Relaxed structures from a DFT study of the Mo vacancy on Si-terminated C11b MoSi2(101)

They can include metastable forms and reference structures, such as a clean host or a free molecule. Learned potentials proposed many of the starting structures, and made any amorphous part.

A slab (Mo35Si84), relaxed in r2SCAN with the first 48 atoms held:
119
Lattice="9.6053 -8.4484 0 9.6053 8.4484 0 0 0 24" pbc="T T F"
Si 8.004 -6.606 6.5
Si 11.206 -6.606 6.5
Si 3.202 -2.382 6.5
Si 6.404 -2.382 6.5
Si 9.605 -2.382 6.5
Si 12.807 -2.382 6.5
Si 16.009 -2.382 6.5
Si 4.803 1.842 6.5
Si 8.004 1.842 6.5
Si 11.206 1.842 6.5
Si 14.408 1.842 6.5
Si 9.605 6.066 6.5
Si 4.803 -4.223 7.476
Si 8.004 -4.223 7.476
Si 11.206 -4.223 7.476
Si 0 0.001 7.476
Si 3.202 0.001 7.476
Si 6.404 0.001 7.476
Si 9.605 0.001 7.476
Si 12.807 0.001 7.476
Si 16.009 0.001 7.476
Si 4.803 4.225 7.476
Si 8.004 4.225 7.476
Si 11.206 4.225 7.476
Mo 9.605 -6.022 8.47
Mo 4.803 -1.797 8.47
Mo 8.004 -1.797 8.47
Mo 11.206 -1.797 8.47
Mo 14.408 -1.797 8.47
Mo 3.202 2.427 8.47
Mo 6.404 2.427 8.47
Mo 9.605 2.427 8.47
Mo 12.807 2.427 8.47
Mo 16.009 2.427 8.47
Mo 8.004 6.651 8.47
Mo 11.206 6.651 8.47
Si 6.404 -3.596 9.463
Si 9.605 -3.596 9.463
Si 12.807 -3.596 9.463
Si 1.601 0.628 9.463
Si 4.803 0.628 9.463
Si 8.004 0.628 9.463
Si 11.206 0.628 9.463
Si 14.408 0.628 9.463
Si 17.61 0.628 9.463
Si 6.404 4.853 9.463
Si 9.605 4.853 9.463
Si 12.807 4.853 9.463
Si 7.997 -5.408 10.435
Si 11.216 -5.407 10.426
Si 6.403 -1.195 10.438
Si 9.603 -1.195 10.434
Si 12.807 -1.191 10.432
Si 16.007 -1.197 10.437
Si 4.807 3.026 10.434
Si 8 3.027 10.435
Si 11.207 3.032 10.439
Si 14.409 3.032 10.442
Si 9.605 7.266 10.439
Si 3.199 -1.194 10.452
Mo 9.607 -7.207 11.396
Mo 4.791 -3 11.429
Mo 8.002 -3.001 11.417
Mo 11.209 -2.997 11.403
Mo 14.414 -3.005 11.411
Mo 3.202 1.227 11.421
Mo 6.407 1.224 11.413
Mo 9.605 1.218 11.412
Mo 12.804 1.228 11.41
Mo 16.012 1.227 11.413
Mo 8.014 5.456 11.424
Mo 11.176 5.48 11.456
Si 9.607 -4.789 12.424
Si 12.825 -4.8 12.426
Si 4.801 -0.592 12.441
Si 7.998 -0.583 12.436
Si 11.208 -0.576 12.429
Si 14.417 -0.586 12.422
Si 17.624 -0.556 12.402
Si 1.62 -0.533 12.438
Si 6.408 3.64 12.438
Si 9.603 3.62 12.43
Si 12.801 3.655 12.448
Si 6.412 -4.808 12.455
Si 8.045 -6.638 13.402
Si 11.149 -6.598 13.372
Si 6.412 -2.421 13.433
Si 9.606 -2.404 13.415
Si 12.822 -2.392 13.396
Si 4.791 1.812 13.431
Si 8.007 1.821 13.424
Si 11.204 1.827 13.428
Si 14.413 1.837 13.414
Si 9.577 5.972 13.419
Si 3.141 -2.381 13.499
Si 16.042 -2.396 13.453
Mo 4.799 -4.176 14.342
Mo 14.424 -4.165 14.329
Mo 11.232 -4.147 14.297
Mo 6.407 0.037 14.327
Mo 9.605 0.042 14.323
Mo 12.815 0.051 14.311
Mo 15.985 0.068 14.295
Mo 8.008 4.205 14.316
Mo 11.199 4.198 14.316
Mo 8.04 -4.22 14.35
Mo 3.188 0.108 14.358
Si 18.224 -0.812 14.84
Si 4.833 -1.73 15.209
Si 8.019 -1.733 15.236
Si 11.224 -1.709 15.22
Si 14.352 -1.739 15.209
Si 3.201 2.538 15.213
Si 6.405 2.486 15.22
Si 12.825 2.489 15.225
Si 16.023 2.459 15.233
Si 9.597 2.465 15.267
Si 9.736 -5.749 15.427
Si 0.953 0.46 15.403

A slab (Mo45Si105), relaxed in r2SCAN with the first 60 atoms held:
150
Lattice="8.0044 -12.6725 0 8.0044 12.6725 0 0 0 24" pbc="T T F"
Si 4.803 -6.606 6.5
Si 8.004 -6.606 6.5
Si 11.206 -6.606 6.5
Si 3.202 -2.382 6.5
Si 6.404 -2.382 6.5
Si 9.605 -2.382 6.5
Si 12.807 -2.382 6.5
Si 1.601 1.842 6.5
Si 4.803 1.842 6.5
Si 8.004 1.842 6.5
Si 11.206 1.842 6.5
Si 14.408 1.842 6.5
Si 6.404 6.066 6.5
Si 9.605 6.066 6.5
Si 8.004 10.29 6.5
Si 6.404 -8.447 7.476
Si 9.605 -8.447 7.476
Si 4.803 -4.223 7.476
Si 8.004 -4.223 7.476
Si 11.206 -4.223 7.476
Si 0 0.001 7.476
Si 3.202 0.001 7.476
Si 6.404 0.001 7.476
Si 9.605 0.001 7.476
Si 12.807 0.001 7.476
Si 4.803 4.225 7.476
Si 8.004 4.225 7.476
Si 11.206 4.225 7.476
Si 6.404 8.449 7.476
Si 9.605 8.449 7.476
Mo 8.004 -10.246 8.47
Mo 6.404 -6.022 8.47
Mo 9.605 -6.022 8.47
Mo 1.601 -1.797 8.47
Mo 4.803 -1.797 8.47
Mo 8.004 -1.797 8.47
Mo 11.206 -1.797 8.47
Mo 14.408 -1.797 8.47
Mo 3.202 2.427 8.47
Mo 6.404 2.427 8.47
Mo 9.605 2.427 8.47
Mo 12.807 2.427 8.47
Mo 4.803 6.651 8.47
Mo 8.004 6.651 8.47
Mo 11.206 6.651 8.47
Si 8.004 -7.82 9.463
Si 3.202 -3.596 9.463
Si 6.404 -3.596 9.463
Si 9.605 -3.596 9.463
Si 12.807 -3.596 9.463
Si 1.601 0.628 9.463
Si 4.803 0.629 9.463
Si 8.004 0.628 9.463
Si 11.206 0.628 9.463
Si 14.408 0.628 9.463
Si 3.202 4.853 9.463
Si 6.404 4.853 9.463
Si 9.605 4.853 9.463
Si 12.807 4.853 9.463
Si 8.004 9.077 9.463
Si 6.404 -9.64 10.437
Si 9.605 -9.64 10.437
Si 4.803 -5.416 10.437
Si 8.004 -5.415 10.437
Si 11.206 -5.416 10.437
Si 3.202 -1.191 10.437
Si 6.404 -1.191 10.437
Si 9.605 -1.191 10.437
Si 12.807 -1.191 10.437
Si 4.803 3.033 10.437
Si 8.004 3.033 10.437
Si 11.206 3.033 10.437
Si 6.404 7.257 10.437
Si 9.605 7.257 10.437
Si 8.004 11.481 10.437
Mo 8.004 -11.447 11.416
Mo 6.404 -7.223 11.416
Mo 9.605 -7.223 11.416
Mo 4.803 -2.999 11.416
Mo 8.004 -2.999 11.416
Mo 11.206 -2.999 11.416
Mo 3.202 1.225 11.416
Mo 6.404 1.225 11.416
Mo 9.605 1.225 11.416
Mo 12.807 1.225 11.416
Mo 4.803 5.449 11.416
Mo 8.004 5.449 11.416
Mo 11.206 5.449 11.416
Mo 6.404 9.674 11.416
Mo 9.605 9.674 11.416
Si 8.004 -9.024 12.439
Si 3.202 -4.8 12.439
Si 6.404 -4.8 12.439
Si 9.605 -4.8 12.439
Si 12.807 -4.8 12.439
Si 1.601 -0.576 12.439
Si 4.803 -0.576 12.439
Si 8.004 -0.576 12.439
Si 11.206 -0.576 12.439
Si 14.408 -0.576 12.439
Si 3.202 3.648 12.439
Si 6.404 3.648 12.439
Si 9.605 3.648 12.439
Si 12.807 3.648 12.439
Si 8.004 7.873 12.439
Si 4.803 -6.622 13.426
Si 8.004 -6.622 13.426
Si 11.206 -6.622 13.426
Si 3.202 -2.398 13.426
Si 6.404 -2.398 13.426
Si 9.605 -2.398 13.426
Si 12.807 -2.398 13.426
Si 1.601 1.826 13.426
Si 4.803 1.826 13.426
Si 8.004 1.826 13.426
Si 11.206 1.826 13.426
Si 14.408 1.826 13.426
Si 6.404 6.05 13.426
Si 9.605 6.05 13.426
Si 8.004 10.275 13.426
Mo 8.004 -12.611 14.324
Mo 6.404 -8.387 14.324
Mo 9.605 -8.387 14.324
Mo 4.803 -4.163 14.324
Mo 8.004 -4.163 14.324
Mo 11.206 -4.163 14.324
Mo 3.202 0.062 14.324
Mo 6.404 0.061 14.324
Mo 9.605 0.062 14.324
Mo 12.807 0.062 14.324
Mo 4.803 4.286 14.324
Mo 8.004 4.286 14.324
Mo 11.206 4.286 14.324
Mo 6.404 8.51 14.324
Mo 9.605 8.51 14.324
Si 8.004 -10.155 15.224
Si 6.404 -5.931 15.224
Si 9.605 -5.931 15.224
Si 1.601 -1.706 15.224
Si 4.803 -1.706 15.224
Si 8.004 -1.706 15.224
Si 11.206 -1.706 15.224
Si 14.408 -1.706 15.224
Si 3.202 2.518 15.224
Si 6.404 2.518 15.224
Si 9.605 2.518 15.224
Si 12.807 2.518 15.224
Si 4.803 6.742 15.224
Si 8.004 6.742 15.224
Si 11.206 6.742 15.224

A slab (Mo44Si105), relaxed in r2SCAN with the first 60 atoms held:
149
Lattice="8.0044 -12.6725 0 8.0044 12.6725 0 0 0 24" pbc="T T F"
Si 4.803 -6.606 6.5
Si 8.004 -6.606 6.5
Si 11.206 -6.606 6.5
Si 3.202 -2.382 6.5
Si 6.404 -2.382 6.5
Si 9.605 -2.382 6.5
Si 12.807 -2.382 6.5
Si 1.601 1.842 6.5
Si 4.803 1.842 6.5
Si 8.004 1.842 6.5
Si 11.206 1.842 6.5
Si 14.408 1.842 6.5
Si 6.404 6.066 6.5
Si 9.605 6.066 6.5
Si 8.004 10.29 6.5
Si 6.404 -8.447 7.476
Si 9.605 -8.447 7.476
Si 4.803 -4.223 7.476
Si 8.004 -4.223 7.476
Si 11.206 -4.223 7.476
Si 0 0.001 7.476
Si 3.202 0.001 7.476
Si 6.404 0.001 7.476
Si 9.605 0.001 7.476
Si 12.807 0.001 7.476
Si 4.803 4.225 7.476
Si 8.004 4.225 7.476
Si 11.206 4.225 7.476
Si 6.404 8.449 7.476
Si 9.605 8.449 7.476
Mo 8.004 -10.246 8.47
Mo 6.404 -6.022 8.47
Mo 9.605 -6.022 8.47
Mo 1.601 -1.797 8.47
Mo 4.803 -1.797 8.47
Mo 8.004 -1.797 8.47
Mo 11.206 -1.797 8.47
Mo 14.408 -1.797 8.47
Mo 3.202 2.427 8.47
Mo 6.404 2.427 8.47
Mo 9.605 2.427 8.47
Mo 12.807 2.427 8.47
Mo 4.803 6.651 8.47
Mo 8.004 6.651 8.47
Mo 11.206 6.651 8.47
Si 8.004 -7.82 9.463
Si 3.202 -3.596 9.463
Si 6.404 -3.596 9.463
Si 9.605 -3.596 9.463
Si 12.807 -3.596 9.463
Si 1.601 0.628 9.463
Si 4.803 0.629 9.463
Si 8.004 0.628 9.463
Si 11.206 0.628 9.463
Si 14.408 0.628 9.463
Si 3.202 4.853 9.463
Si 6.404 4.853 9.463
Si 9.605 4.853 9.463
Si 12.807 4.853 9.463
Si 8.004 9.077 9.463
Si 6.411 -9.632 10.437
Si 9.598 -9.632 10.437
Si 4.804 -5.418 10.437
Si 8.005 -5.412 10.441
Si 11.205 -5.418 10.437
Si 3.219 -1.194 10.407
Si 6.41 -1.195 10.442
Si 9.599 -1.194 10.442
Si 12.79 -1.194 10.407
Si 4.81 3.031 10.432
Si 8.005 3.026 10.438
Si 11.199 3.031 10.432
Si 6.402 7.249 10.436
Si 9.607 7.249 10.436
Si 8.005 11.473 10.426
Mo 6.409 -7.219 11.42
Mo 9.6 -7.219 11.42
Mo 4.794 -2.997 11.425
Mo 8.005 -3.004 11.422
Mo 11.215 -2.997 11.425
Mo 3.19 1.234 11.413
Mo 6.398 1.222 11.413
Mo 9.611 1.222 11.413
Mo 12.819 1.234 11.413
Mo 8.005 5.446 11.42
Mo 4.803 5.452 11.42
Mo 11.206 5.452 11.42
Mo 6.421 9.684 11.432
Mo 9.588 9.684 11.433
Mo 8.005 -11.471 11.471
Si 3.196 -4.816 12.449
Si 12.813 -4.816 12.449
Si 1.672 -0.57 12.352
Si 4.795 -0.557 12.447
Si 11.213 -0.557 12.447
Si 14.337 -0.57 12.352
Si 6.402 3.637 12.442
Si 9.607 3.637 12.442
Si 3.217 3.67 12.432
Si 12.792 3.67 12.432
Si 8.004 7.849 12.439
Si 8.005 -9.03 12.51
Si 6.399 -4.797 12.46
Si 9.611 -4.797 12.46
Si 8.004 -0.577 12.452
Si 3.184 -2.376 13.29
Si 12.825 -2.376 13.29
Si 4.807 -6.626 13.434
Si 8.005 -6.605 13.422
Si 11.202 -6.626 13.434
Si 6.39 -2.411 13.413
Si 9.619 -2.411 13.412
Si 4.767 1.808 13.447
Si 8.005 1.824 13.42
Si 11.242 1.808 13.447
Si 1.644 1.903 13.385
Si 14.365 1.903 13.385
Si 6.405 6.036 13.442
Si 9.604 6.036 13.442
Si 8.004 10.205 13.468
Si 8.004 -12.669 14.108
Mo 6.378 -8.357 14.306
Mo 9.631 -8.357 14.306
Mo 3.141 0.039 14.338
Mo 6.389 0.045 14.327
Mo 9.62 0.046 14.327
Mo 12.868 0.039 14.338
Mo 4.802 4.257 14.335
Mo 8.005 4.257 14.326
Mo 11.207 4.257 14.335
Mo 6.376 8.454 14.346
Mo 9.633 8.455 14.346
Mo 4.764 -4.153 14.363
Mo 8.005 -4.156 14.353
Mo 11.245 -4.153 14.363
Si 6.389 -5.933 15.229
Si 9.62 -5.933 15.229
Si 8.005 -1.705 15.239
Si 6.41 2.485 15.24
Si 9.6 2.485 15.24
Si 4.977 -1.686 15.349
Si 11.033 -1.686 15.348
Si 3.209 2.5 15.25
Si 12.8 2.5 15.25
Si 4.806 6.673 15.263
Si 8.004 6.713 15.253
Si 11.203 6.673 15.263
Si 2.703 -2.297 15.587
Si 13.309 -2.295 15.586

A slab (Mo44Si105), relaxed in r2SCAN with the first 60 atoms held:
149
Lattice="8.0044 -12.6725 0 8.0044 12.6725 0 0 0 24" pbc="T T F"
Si 4.803 -6.606 6.5
Si 8.004 -6.606 6.5
Si 11.206 -6.606 6.5
Si 3.202 -2.382 6.5
Si 6.404 -2.382 6.5
Si 9.605 -2.382 6.5
Si 12.807 -2.382 6.5
Si 1.601 1.842 6.5
Si 4.803 1.842 6.5
Si 8.004 1.842 6.5
Si 11.206 1.842 6.5
Si 14.408 1.842 6.5
Si 6.404 6.066 6.5
Si 9.605 6.066 6.5
Si 8.004 10.29 6.5
Si 6.404 -8.447 7.476
Si 9.605 -8.447 7.476
Si 4.803 -4.223 7.476
Si 8.004 -4.223 7.476
Si 11.206 -4.223 7.476
Si 0 0.001 7.476
Si 3.202 0.001 7.476
Si 6.404 0.001 7.476
Si 9.605 0.001 7.476
Si 12.807 0.001 7.476
Si 4.803 4.225 7.476
Si 8.004 4.225 7.476
Si 11.206 4.225 7.476
Si 6.404 8.449 7.476
Si 9.605 8.449 7.476
Mo 8.004 -10.246 8.47
Mo 6.404 -6.022 8.47
Mo 9.605 -6.022 8.47
Mo 1.601 -1.797 8.47
Mo 4.803 -1.797 8.47
Mo 8.004 -1.797 8.47
Mo 11.206 -1.797 8.47
Mo 14.408 -1.797 8.47
Mo 3.202 2.427 8.47
Mo 6.404 2.427 8.47
Mo 9.605 2.427 8.47
Mo 12.807 2.427 8.47
Mo 4.803 6.651 8.47
Mo 8.004 6.651 8.47
Mo 11.206 6.651 8.47
Si 8.004 -7.82 9.463
Si 3.202 -3.596 9.463
Si 6.404 -3.596 9.463
Si 9.605 -3.596 9.463
Si 12.807 -3.596 9.463
Si 1.601 0.628 9.463
Si 4.803 0.629 9.463
Si 8.004 0.628 9.463
Si 11.206 0.628 9.463
Si 14.408 0.628 9.463
Si 3.202 4.853 9.463
Si 6.404 4.853 9.463
Si 9.605 4.853 9.463
Si 12.807 4.853 9.463
Si 8.004 9.077 9.463
Si 6.401 -9.633 10.424
Si 9.61 -9.637 10.428
Si 4.802 -5.416 10.44
Si 8.006 -5.416 10.439
Si 11.206 -5.417 10.436
Si 3.215 -1.201 10.429
Si 6.405 -1.197 10.439
Si 9.598 -1.196 10.438
Si 12.791 -1.195 10.405
Si 4.813 3.03 10.432
Si 8.003 3.029 10.44
Si 11.193 3.034 10.429
Si 6.403 7.252 10.437
Si 9.607 7.254 10.44
Si 8.013 11.481 10.437
Mo 6.407 -7.226 11.414
Mo 9.608 -7.223 11.417
Mo 4.792 -3.001 11.426
Mo 8.01 -3.006 11.416
Mo 11.213 -3 11.421
Mo 3.198 1.229 11.404
Mo 6.401 1.22 11.415
Mo 9.606 1.222 11.413
Mo 12.808 1.23 11.401
Mo 7.999 5.449 11.42
Mo 11.205 5.449 11.415
Mo 4.804 5.453 11.418
Mo 6.426 9.693 11.439
Mo 9.584 9.7 11.447
Mo 8.001 -11.462 11.472
Si 8.008 -9.014 12.435
Si 6.403 -4.806 12.45
Si 1.69 -0.572 12.402
Si 4.798 -0.591 12.444
Si 8.007 -0.584 12.44
Si 11.201 -0.565 12.441
Si 14.33 -0.562 12.355
Si 6.405 3.642 12.443
Si 9.605 3.642 12.447
Si 3.218 3.662 12.424
Si 12.779 3.67 12.418
Si 8.025 7.853 12.437
Si 3.2 -4.803 12.45
Si 9.613 -4.802 12.458
Si 12.814 -4.814 12.455
Si 12.816 -2.382 13.282
Si 14.309 1.904 13.348
Si 4.805 -6.635 13.437
Si 8.007 -6.629 13.428
Si 11.21 -6.623 13.433
Si 6.397 -2.422 13.416
Si 9.613 -2.421 13.42
Si 4.793 1.814 13.425
Si 7.996 1.82 13.424
Si 11.219 1.807 13.437
Si 1.672 1.871 13.372
Si 6.403 6.035 13.437
Si 9.607 6.04 13.446
Si 3.152 -2.403 13.503
Si 8.014 10.21 13.482
Si 7.911 -12.496 14.163
Mo 6.407 -8.423 14.32
Mo 9.607 -8.416 14.321
Mo 4.802 -4.191 14.35
Mo 8.007 -4.183 14.336
Mo 6.4 0.042 14.322
Mo 9.606 0.041 14.321
Mo 12.833 0.032 14.317
Mo 3.229 0.079 14.311
Mo 4.797 4.26 14.329
Mo 8 4.262 14.331
Mo 11.216 4.25 14.338
Mo 9.606 8.415 14.327
Mo 11.244 -4.164 14.372
Mo 6.389 8.466 14.352
Si 6.405 -5.952 15.248
Si 9.62 -5.934 15.246
Si 4.846 -1.736 15.215
Si 7.983 -1.722 15.236
Si 6.401 2.49 15.245
Si 9.603 2.486 15.238
Si 11.218 6.694 15.24
Si 8.015 -9.982 15.345
Si 3.217 2.472 15.274
Si 12.785 2.466 15.272
Si 4.814 6.659 15.273
Si 7.976 6.692 15.268
Si 11.017 -1.684 15.351
Si 13.3 -2.281 15.569

A slab (Mo44Si105), relaxed in r2SCAN with the first 60 atoms held:
149
Lattice="8.0044 -12.6725 0 8.0044 12.6725 0 0 0 24" pbc="T T F"
Si 4.803 -6.606 6.5
Si 8.004 -6.606 6.5
Si 11.206 -6.606 6.5
Si 3.202 -2.382 6.5
Si 6.404 -2.382 6.5
Si 9.605 -2.382 6.5
Si 12.807 -2.382 6.5
Si 1.601 1.842 6.5
Si 4.803 1.842 6.5
Si 8.004 1.842 6.5
Si 11.206 1.842 6.5
Si 14.408 1.842 6.5
Si 6.404 6.066 6.5
Si 9.605 6.066 6.5
Si 8.004 10.29 6.5
Si 6.404 -8.447 7.476
Si 9.605 -8.447 7.476
Si 4.803 -4.223 7.476
Si 8.004 -4.223 7.476
Si 11.206 -4.223 7.476
Si 0 0.001 7.476
Si 3.202 0.001 7.476
Si 6.404 0.001 7.476
Si 9.605 0.001 7.476
Si 12.807 0.001 7.476
Si 4.803 4.225 7.476
Si 8.004 4.225 7.476
Si 11.206 4.225 7.476
Si 6.404 8.449 7.476
Si 9.605 8.449 7.476
Mo 8.004 -10.246 8.47
Mo 6.404 -6.022 8.47
Mo 9.605 -6.022 8.47
Mo 1.601 -1.797 8.47
Mo 4.803 -1.797 8.47
Mo 8.004 -1.797 8.47
Mo 11.206 -1.797 8.47
Mo 14.408 -1.797 8.47
Mo 3.202 2.427 8.47
Mo 6.404 2.427 8.47
Mo 9.605 2.427 8.47
Mo 12.807 2.427 8.47
Mo 4.803 6.651 8.47
Mo 8.004 6.651 8.47
Mo 11.206 6.651 8.47
Si 8.004 -7.82 9.463
Si 3.202 -3.596 9.463
Si 6.404 -3.596 9.463
Si 9.605 -3.596 9.463
Si 12.807 -3.596 9.463
Si 1.601 0.628 9.463
Si 4.803 0.629 9.463
Si 8.004 0.628 9.463
Si 11.206 0.628 9.463
Si 14.408 0.628 9.463
Si 3.202 4.853 9.463
Si 6.404 4.853 9.463
Si 9.605 4.853 9.463
Si 12.807 4.853 9.463
Si 8.004 9.077 9.463
Si 6.4 -9.634 10.437
Si 9.609 -9.634 10.437
Si 4.803 -5.417 10.436
Si 8.005 -5.415 10.44
Si 11.206 -5.417 10.436
Si 3.172 -1.181 10.448
Si 6.403 -1.194 10.434
Si 9.606 -1.193 10.434
Si 12.837 -1.181 10.448
Si 4.794 3.027 10.441
Si 8.005 3.033 10.436
Si 11.215 3.027 10.441
Si 6.399 7.25 10.44
Si 9.61 7.25 10.44
Si 8.004 11.492 10.446
Mo 8.004 -11.43 11.395
Mo 6.401 -7.213 11.418
Mo 9.608 -7.213 11.418
Mo 4.796 -2.998 11.421
Mo 8.005 -3.002 11.413
Mo 11.213 -2.998 11.421
Mo 3.197 1.228 11.408
Mo 6.403 1.224 11.413
Mo 9.606 1.224 11.413
Mo 12.811 1.228 11.408
Mo 4.799 5.448 11.422
Mo 8.004 5.449 11.423
Mo 11.21 5.448 11.422
Mo 6.422 9.668 11.424
Mo 9.587 9.668 11.424
Si 8.004 -9.021 12.437
Si 3.198 -4.809 12.444
Si 12.811 -4.809 12.444
Si 4.793 -0.556 12.425
Si 8.004 -0.578 12.429
Si 11.216 -0.556 12.425
Si 3.179 3.631 12.446
Si 6.399 3.643 12.441
Si 9.61 3.643 12.441
Si 12.83 3.631 12.446
Si 8.004 7.869 12.434
Si 6.398 -4.796 12.455
Si 9.611 -4.796 12.455
Si 1.487 -0.55 12.558
Si 14.521 -0.55 12.557
Si 3.169 -2.347 13.257
Si 12.84 -2.348 13.257
Si 4.805 -6.625 13.421
Si 8.005 -6.613 13.426
Si 11.204 -6.625 13.421
Si 6.393 -2.41 13.392
Si 9.616 -2.41 13.392
Si 4.776 1.815 13.42
Si 8.004 1.836 13.414
Si 11.232 1.815 13.42
Si 6.399 6.041 13.438
Si 9.61 6.041 13.437
Si 1.53 1.759 13.452
Si 14.479 1.758 13.452
Si 8.004 10.259 13.461
Mo 6.413 -8.382 14.33
Mo 9.596 -8.382 14.33
Mo 8.005 -4.161 14.332
Mo 3.218 0.037 14.343
Mo 12.791 0.036 14.343
Mo 6.403 0.052 14.31
Mo 9.606 0.052 14.31
Mo 4.789 4.265 14.33
Mo 8.004 4.268 14.327
Mo 11.22 4.266 14.33
Mo 6.375 8.463 14.344
Mo 9.634 8.463 14.344
Mo 4.765 -4.149 14.367
Mo 11.244 -4.149 14.367
Si 8.004 -10.089 15.245
Si 6.379 -5.914 15.229
Si 9.63 -5.914 15.229
Si 8.004 -1.714 15.228
Si 3.177 2.483 15.213
Si 6.399 2.486 15.222
Si 9.61 2.486 15.222
Si 12.832 2.483 15.213
Si 8.005 6.727 15.242
Si 4.803 6.671 15.257
Si 11.206 6.671 15.257
Si 5.042 -1.699 15.351
Si 10.966 -1.699 15.351
Si 2.787 -2.321 15.571
Si 13.222 -2.321 15.571

A slab (Mo44Si105), relaxed in r2SCAN with the first 60 atoms held:
149
Lattice="8.0044 -12.6725 0 8.0044 12.6725 0 0 0 24" pbc="T T F"
Si 4.803 -6.606 6.5
Si 8.004 -6.606 6.5
Si 11.206 -6.606 6.5
Si 3.202 -2.382 6.5
Si 6.404 -2.382 6.5
Si 9.605 -2.382 6.5
Si 12.807 -2.382 6.5
Si 1.601 1.842 6.5
Si 4.803 1.842 6.5
Si 8.004 1.842 6.5
Si 11.206 1.842 6.5
Si 14.408 1.842 6.5
Si 6.404 6.066 6.5
Si 9.605 6.066 6.5
Si 8.004 10.29 6.5
Si 6.404 -8.447 7.476
Si 9.605 -8.447 7.476
Si 4.803 -4.223 7.476
Si 8.004 -4.223 7.476
Si 11.206 -4.223 7.476
Si 0 0.001 7.476
Si 3.202 0.001 7.476
Si 6.404 0.001 7.476
Si 9.605 0.001 7.476
Si 12.807 0.001 7.476
Si 4.803 4.225 7.476
Si 8.004 4.225 7.476
Si 11.206 4.225 7.476
Si 6.404 8.449 7.476
Si 9.605 8.449 7.476
Mo 8.004 -10.246 8.47
Mo 6.404 -6.022 8.47
Mo 9.605 -6.022 8.47
Mo 1.601 -1.797 8.47
Mo 4.803 -1.797 8.47
Mo 8.004 -1.797 8.47
Mo 11.206 -1.797 8.47
Mo 14.408 -1.797 8.47
Mo 3.202 2.427 8.47
Mo 6.404 2.427 8.47
Mo 9.605 2.427 8.47
Mo 12.807 2.427 8.47
Mo 4.803 6.651 8.47
Mo 8.004 6.651 8.47
Mo 11.206 6.651 8.47
Si 8.004 -7.82 9.463
Si 3.202 -3.596 9.463
Si 6.404 -3.596 9.463
Si 9.605 -3.596 9.463
Si 12.807 -3.596 9.463
Si 1.601 0.628 9.463
Si 4.803 0.629 9.463
Si 8.004 0.628 9.463
Si 11.206 0.628 9.463
Si 14.408 0.628 9.463
Si 3.202 4.853 9.463
Si 6.404 4.853 9.463
Si 9.605 4.853 9.463
Si 12.807 4.853 9.463
Si 8.004 9.077 9.463
Si 6.4 -9.64 10.448
Si 9.609 -9.64 10.447
Si 4.802 -5.415 10.438
Si 8.004 -5.413 10.435
Si 11.207 -5.415 10.438
Si 3.202 -1.189 10.442
Si 6.404 -1.192 10.436
Si 9.605 -1.193 10.436
Si 12.807 -1.189 10.442
Si 4.8 3.03 10.438
Si 8.004 3.028 10.437
Si 11.209 3.03 10.438
Si 6.398 7.252 10.432
Si 9.611 7.252 10.432
Si 8.005 11.49 10.434
Mo 8.005 -11.447 11.422
Mo 6.404 -7.219 11.413
Mo 9.605 -7.219 11.413
Mo 4.8 -2.999 11.416
Mo 8.004 -2.999 11.414
Mo 11.209 -2.999 11.416
Mo 3.203 1.226 11.407
Mo 6.409 1.223 11.416
Mo 9.6 1.223 11.416
Mo 12.806 1.226 11.408
Mo 4.802 5.448 11.418
Mo 8.005 5.45 11.416
Mo 11.207 5.448 11.418
Mo 6.41 9.679 11.415
Mo 9.599 9.679 11.415
Si 8.004 -9.014 12.442
Si 3.204 -4.795 12.441
Si 6.399 -4.794 12.439
Si 9.61 -4.794 12.439
Si 12.805 -4.795 12.441
Si 4.789 -0.578 12.435
Si 8.005 -0.577 12.436
Si 11.22 -0.578 12.435
Si 1.612 -0.539 12.43
Si 14.396 -0.54 12.43
Si 3.178 3.631 12.449
Si 6.402 3.646 12.437
Si 9.607 3.646 12.437
Si 12.832 3.632 12.449
Si 8.004 7.841 12.422
Si 8.004 10.177 13.324
Si 4.801 -6.619 13.422
Si 8.005 -6.607 13.407
Si 11.208 -6.62 13.422
Si 6.397 -2.4 13.419
Si 9.612 -2.399 13.419
Si 4.792 1.834 13.408
Si 8.004 1.824 13.421
Si 11.217 1.834 13.407
Si 6.404 6.054 13.425
Si 9.605 6.054 13.425
Si 3.165 -2.388 13.473
Si 12.844 -2.389 13.473
Si 1.425 1.732 13.542
Si 14.588 1.73 13.546
Mo 6.411 -8.361 14.333
Mo 9.598 -8.362 14.333
Mo 4.788 -4.158 14.334
Mo 8.005 -4.159 14.325
Mo 11.221 -4.159 14.334
Mo 3.206 0.075 14.313
Mo 6.392 0.061 14.319
Mo 9.617 0.06 14.319
Mo 12.802 0.075 14.313
Mo 4.806 4.285 14.319
Mo 8.005 4.283 14.321
Mo 11.203 4.286 14.319
Mo 6.428 8.504 14.306
Mo 9.58 8.505 14.306
Si 1.246 -1.397 15.056
Si 14.762 -1.396 15.056
Si 6.406 -5.919 15.22
Si 9.602 -5.92 15.22
Si 4.814 -1.719 15.212
Si 8.004 -1.7 15.217
Si 11.195 -1.719 15.212
Si 3.178 2.5 15.178
Si 6.394 2.518 15.212
Si 9.615 2.518 15.212
Si 12.831 2.501 15.175
Si 4.806 6.734 15.217
Si 8.005 6.723 15.237
Si 11.202 6.734 15.217
Si 8.004 -9.977 15.319
